Calculated properties

r2SCAN+rVV10 gives CoOs(NH3)6(SCN)6 (space group P-1) an electrons per atom (filled shells, Co 3d) of 7.4, a band centre from the valence band top (filled shells, Co 3d) of -2.11 eV, an electrons per atom (filled shells, Os 5d) of 6.7, a band centre from the valence band top (filled shells, Os 5d) of -2.40 eV, an electrons per atom (filled shells, C 2p) of 2.2 and a band centre from the valence band top (filled shells, C 2p) of -4.88 eV.

r2SCAN+rVV10 gives FeO(O2)(SO4) (space group P-1) an electrons per atom (filled shells, Fe 3d) of 5.8, a band centre from the Fermi level (filled shells, Fe 3d) of -4.53 eV, an electrons per atom (filled shells, S 3p) of 1.2, a band centre from the Fermi level (filled shells, S 3p) of -7.12 eV, an electrons per atom (filled shells, O 2p) of 4.5 and a band centre from the Fermi level (filled shells, O 2p) of -4.17 eV.

r2SCAN+U gives monoclinic MnO12TiV4 (space group C2) an electrons per atom (filled shells, Mn 3d) of 5.1, a band centre from the valence band top (filled shells, Mn 3d) of -2.72 eV, an electrons per atom (filled shells, Ti 3d) of 1.8, a band centre from the valence band top (filled shells, Ti 3d) of -4.95 eV, an electrons per atom (filled shells, V 3d) of 2.9 and a band centre from the valence band top (filled shells, V 3d) of -4.42 eV.

DFT (r2SCAN) predicts that monoclinic Ag8In3Sr3 (space group C2/m) has an electrons per atom (filled shells, Ag 4d) of 9.9, a band centre from the Fermi level (filled shells, Ag 4d) of -4.95 eV, an electrons per atom (filled shells, In 5s) of 1.5, a band centre from the Fermi level (filled shells, In 5s) of -5.55 eV, an electrons per atom (filled shells, In 5p) of 2.7 and a band centre from the Fermi level (filled shells, In 5p) of -2.20 eV.